- LiMnNaO8Ta3 [R3m, No. 160]: r²SCAN (remark: doubtful: it includes the strain energy of another functional's geometry) ΔH_mix relative to Li2MnTa3O8 (R3m) and Na2MnTa3O8 (R3m) -5.132 meV per atom